Simulation summary

Formula	Symmetry	System	Functional	Result
BaPtZnSn2	P4/nmm	(112) surface, ending in Pt over Sn	r²SCAN	isotropic part of the surface stress tensor (positive for tension) 0.4 N/m
Cs2Ac2ZrSe6	No. 12	Tm substituting for Ac	r2SCAN+rVV10 with HSE06 band edges	no-phonon line energy for electron trapping by the defect in charge state +1 2.17 eV; lattice relaxation energy for electron capture by the +1 charge state 0.94 eV; mean phonon energy Eph for capture of an electron by the +1 charge state 18 meV; lower limit on the Huang–Rhys factor for electron capture by a center of charge +1 53.0; classical barrier for nonradiative electron capture in the +1 charge state 0.40 eV; free-to-bound emission peak (radiative electron capture, initial q = +1) 1.23 eV
CdGeAsP	No. 24	Co substituting for Ge	r2SCAN with HSE06 band edges	number of unpaired spins in charge state +1 0.00; number of unpaired spins in charge state 0 1; number of unpaired spins in charge state -2 3
CuS2	No. 58	(101) face, top layer S, then Cu	r²SCAN	surface relaxation Δz of the outer S atoms (relative to the slab center, outward positive) 0.03 Å